Simulation summary

CaZnAs in C2/m, (100) surface, 9.8 Å film | PBEsol | surface energy 0.97 J/m²
TiHf₃N in Amm2 | r²SCAN | mean distance from Hf to its nearest neighbour 2.229 Å
(100)-oriented RbCsSb₂S₄ surface in C2, 19.7-Å-thick slab | r²SCAN | surface energy 0.21 J/m²
CaCu2Si in P63/mmc, Pt substituting for Cu, 1 in 16 | r2SCAN-L | density of states within about 0.4 eV of the Fermi level 0.353 states/eV per atom
Ta3Nb2C5 in Immm, (010) surface, 8.9 Å film | HSE06 | theoretical band gap 0.00 eV
stannite SnHgCu₂S₄, Ga(Sn) center, 1 out of 4 | PBEsol | substitution energy -0.59 eV
V₅S₈ in C2/m, Mo(V) center (site 2 of 3), 1 out of 10 | HSE06 (remark: doubtful) | net spin moment of the cell 13 μB | largest spin moment on one atom 1.955 μB
(110)-oriented MnSc₂Mg surface in P4/mmm, 4.5-Å-thick slab | PBEsol+DMFT | largest lasting moment of a d shell in the paramagnet 2.032 μB | largest instantaneous moment of a d shell 2.693 μB
(100)-oriented Ag₄ScY surface in Cmmm, 7.6-Å-thick slab | HISS | work function 3.79 eV
Ga₆AgLa in P4/mmm, neutral Vac(La) center, 32-atom simulation cell, with respect to the elemental phases | r2SCAN+SOC (remark: doubtful: it includes the strain energy of another functional's geometry) | formation energy 3.83 eV
(001)-oriented NbZr₄C₄ surface in I4/m, 9.3-Å-thick slab | r2SCAN+SOC | density of states within about 0.2 eV of the Fermi level 0.414 states/eV per atom
TiSnPtS6 in R3 | SevenNet-0+D3(BJ) (machine-learned potential) (remark: doubtful: it relaxed to a cell whose proportions differ from the given one's by over 8%) | lowest optical phonon at the zone centre (negative if imaginary) 57.07 cm⁻¹
ZrRh5Si in P4/mmm | r²SCAN | lattice constant a 3.975 Å | lattice constant c 6.607 Å
(100)-oriented NiRuMo₂ surface in I4/mmm, 5.7-Å-thick slab | rMS-RPBEl (remark: doubtful: it includes the strain energy of another functional's geometry) | surface energy 3.05 J/m²
Sn₇Co₂La₃ in P2/m, neutral Vac(Sn) center (site 1 of 4), calculated in a cell of 24 atoms | r²SCAN | density of states within about 0.4 eV of the Fermi level 0.616 states/eV per atom
ordered Hf₀.₇₅Zr₀.₂₅C in Pm3̄m, neutral Vac(C) center (next to 4 Hf and 2 Zr), 32-atom simulation cell, with respect to the elemental phases | PET-MAD-S 1.6 (machine-learned potential) | formation energy 1.28 eV
(100)-oriented ZnMg₂N₂ surface in C2/m, 9.3-Å-thick slab | rev-vdW-DF2 (remark: doubtful: it includes the strain energy of another functional's geometry) | surface energy 1.16 J/m²
tetragonal In₂S₃, Ge(In) center (site 1 of 3), 1 out of 16 | r2SCAN+D3(BJ) | substitution energy 1.94 eV
Mn₂FeV₃Ge₂N₂ in Fmm2 | SevenNet-0 (machine-learned potential) | volume 11.3 Å³ per atom
Ga₆Au₃Sr₂ in P6̄2m | AM05 | density of states within about 0.4 eV of the Fermi level 0.393 states/eV per atom
Fe2Co in I4/mmm, (110) surface, 5.9 Å film | PBEsol | density of states within about 0.2 eV of the Fermi level 0.880 states/eV per atom | spin polarisation near the Fermi level -59.05 % | largest spin moment on one atom 2.792 μB
GaAuTi₄C₂ in P6̄m2, Sn(Ga) center, 1 out of 4 | HSE06 | density of states within about 0.4 eV of the Fermi level 0.424 states/eV per atom
Ga₄BNP₄ in Cm | r²SCAN | electron effective mass 0.39 electron masses
2H-NbTe₂ in P6₃/mmc, 2D sheet, 2 monolayers | r2SCAN+D3(BJ) | density of states within about 0.2 eV of the Fermi level 0.950 states/eV per atom